{"formula": "Ta2NbN3", "sg": "No. 189", "xc": "r2SCAN", "shear modulus G [GPa]": 249, "Young's modulus (Y) [GPa]": 604}
{"formula": "TlMoReO7", "sg": "Cmc21", "xc": "r2SCAN+U+rVV10", "average volume per atom [Å3/atom]": 14.6}
{"formula": "SrCaBe(SO4)F4", "sg": "No. 119", "xc": "r2SCAN+rVV10", "average volume per atom [Å3/atom]": 12.9}
{"formula": "Li4RhH5", "sg": "No. 87", "case": "face: (0 0 1)", "xc": "r2SCAN+rVV10", "proportion of the equilibrium crystal habit covered by {001} faces [%]": 1}
{"formula": "K3LiSi4", "sg": "Pnma", "xc": "r2SCAN", "average volume per atom [Å3/atom]": 29.8}
{"formula": "BeGa23Nb5PO48", "sg": "P1", "xc": "r2SCAN", "remark": "the magnetic order is undecided", "maximum local moment m_max [μB]": 0.40}
{"formula": "Ca3N2", "sg": "Ia-3", "xc": "HSE06", "calculated electronic band gap [eV]": 2.06, "observed": "band gap = 1.55 eV (α, anti-bixbyite)"}
{"formula": "MnTh2N3", "sg": "Immm", "xc": "r2SCAN", "average volume per atom [Å3/atom]": 14.4}
{"formula": "Ba4Bi2S7", "sg": "No. 166", "xc": "HSE06", "calculated electronic band gap [eV]": 1.45}
{"formula": "Si3Te2O12", "sg": "No. 148", "case": "(10-14)-oriented surface", "xc": "r2SCAN", "E_surf [J/m2]": 1.22}
{"formula": "PbBiVO5", "sg": "P-1", "xc": "HSE06", "calculated minimum direct band gap [eV]": 3.89}
{"formula": "TaNbSnC", "sg": "No. 166", "xc": "r2SCAN", "ρ_calc [g/cm^3]": 10.27, "cohesive energy (E_coh) [eV per atom]": 6.74, "electronic DOS g(EF) [per eV per atom]": 0.569}
{"formula": "La3GaN", "sg": "No. 221", "case": "(210)-oriented surface", "xc": "r2SCAN", "E_surf [J/m2]": 1.01}
{"formula": "Zr9Ta7N24", "sg": "No. 146", "case": "(40-41)-oriented surface", "xc": "r2SCAN", "E_surf [J/m2]": 1.35}
{"formula": "GaAl2Sb3", "sg": "No. 31", "xc": "DD-r2SCANH with spin-orbit coupling", "calculated electronic band gap [eV]": 1.45}
{"formula": "Ti3GeN2", "sg": "P63/mmc", "xc": "r2SCAN", "ρ_calc [g/cm^3]": 5.83, "E_compound − E_competing phases [meV per atom]": 22, "cohesive energy (E_coh) [eV per atom]": 6.09, "electronic DOS g(EF) [per eV per atom]": 0.42}
{"formula": "CuSi2O5", "sg": "No. 10", "xc": "r2SCAN+U+rVV10", "shear modulus G [GPa]": 38, "Young's modulus (Y) [GPa]": 94}
{"formula": "infinite-layer BaFeO2", "xc": "r2SCAN", "net magnetic moment μ [μ_B/atom]": 0.00}
{"formula": "Lu2Te3", "sg": "No. 12", "xc": "r2SCAN+D4", "incompressibility [GPa]": 26}
{"formula": "PbLu15Bi15PdO48", "sg": "No. 146", "xc": "r2SCANh", "net magnetic moment μ [μ_B/atom]": 0.00}
{"formula": "B-Nb2O5", "xc": "r2SCAN+rVV10", "net magnetic moment μ [μ_B/atom]": 0.00}
{"formula": "Sr3Bi2Cu2O8", "sg": "No. 37", "xc": "PBEsol", "area fraction of the dominant facet family in the Wulff shape [%]": 85, "flatness of the Wulff construction": 10.86, "degree of elongation of the equilibrium particle shape": 1.1}
{"formula": "SrYSc4Ga2Si2S2", "sg": "No. 59", "xc": "r2SCAN", "shear modulus G [GPa]": 59, "Young's modulus (Y) [GPa]": 143}
{"formula": "Ga2Mo3O12", "sg": "No. 14", "case": "(001)-oriented surface, on: cation", "xc": "r2SCAN+U", "E_ads(H2O) on a metal or metalloid ion [eV]": -1.03, "E_ads(NH3) on a metal or metalloid ion [eV]": -1.45, "adsorption energy difference (H2O minus NH3) at a metal or metalloid cation site [eV]": 0.42}